DFT results

mBJ run on gadolinium disulfide (P2_1/c, #14) finished: theoretical minimum direct gap minus fundamental gap with the modified Becke–Johnson potential = 0.06 eV